{"formula": "wurtzite GaN", "sg": "P63mc", "case": "Ge on Ga's site next to interstitial H, charge 0", "xc": "r2SCAN meta-GGA", "remark": "such values missed their lab check, which had only other elements", "initial-state E_B(defective) − E_B(pristine) for Ga 2p, averaged over 2 atoms 2.4 Å from the defect center [eV]": -0.07, "initial-state E_B(defective) − E_B(pristine) for Ga 2p, averaged over 2 atoms 2.7 Å from the defect center [eV]": 0.14, "initial-state E_B(defective) − E_B(pristine) for Ga 2p, averaged over 2 atoms 3.4 Å from the defect center [eV]": 0.03, "Ga 2p initial-state CLS (binding-energy scale, perfect-crystal reference) of one atom at a distance of 3.5 Å from the defect centre [eV]": 0.00, "Ga 2p initial-state CLS (binding-energy scale, perfect-crystal reference) of one atom at a distance of 4.0 Å from the defect centre [eV]": 0.11}
{"formula": "β-Ga₂O₃", "sg": "C2/m", "case": "As_Ga defect, charge 0, on the Ga site with 6 O at 1.94 to 2.07 Å", "xc": "r2SCAN meta-GGA", "remark": "such values missed their lab check, which had only other elements", "initial-state E_B(defective) − E_B(pristine) for Ga 2p, averaged over 2 atoms 3.1 Å from the defect center [eV]": 0.05, "initial-state E_B(defective) − E_B(pristine) for Ga 2p, averaged over 2 atoms 3.2 Å from the defect center [eV]": -0.12, "Ga 2p BE(defective) − BE(pristine), initial state only, 2-atom mean for the lower-valued of 2 kinds of site at 3.3 Å from the defect centre [eV]": 0.06, "initial-state ΔE_B(Ga 2p) w.r.t. perfect crystal (avg. of 2 atoms at r = 3.3 Å from defect center, higher-valued of 2 site types at this r) [eV]": 0.21}
{"formula": "ZB GaAs", "case": "Vac_As-C_As pair, charge 0", "xc": "r2SCAN meta-GGA", "remark": "such values missed their lab check, which had only other elements; one k-point can split like atoms by about 0.3 eV", "initial-state Ga 2p core-level shift (CLS, binding-energy scale) from pristine bulk for one atom in the shell 3.9 Å from the defect center, higher in value of the shell's 2 site classes [eV]": 0.42, "Ga 2p initial-state CLS (binding-energy scale, perfect-crystal reference) of one atom at a distance of 5.9 Å from the defect centre [eV]": -0.18, "Ga 2p initial-state CLS (binding-energy scale, perfect-crystal reference) of one atom at a distance of 6.6 Å from the defect centre [eV]": -0.17}
{"formula": "InGaZnO4", "sg": "P2/m", "case": "vacancy of O, Ga and Zn ordered in rows, charge +2, on the O site with 1 Ga at 1.94 Å and 3 In at 2.21 to 2.23 Å", "xc": "r2SCAN meta-GGA", "remark": "such values missed their lab check, which had only other elements", "Ga 2p initial-state CLS (binding-energy scale, perfect-crystal reference) of one atom at a distance of 2.2 Å from the defect centre [eV]": 0.79, "In 3d initial-state CLS (binding-energy scale, perfect-crystal reference) of one atom at a distance of 2.3 Å from the defect centre [eV]": 0.88, "initial-state E_B(defective) − E_B(pristine) for In 3d, averaged over 2 atoms 2.4 Å from the defect center [eV]": 0.99, "Ga 2p initial-state CLS (binding-energy scale, perfect-crystal reference) of one atom at a distance of 5.1 Å from the defect centre [eV]": 0.88}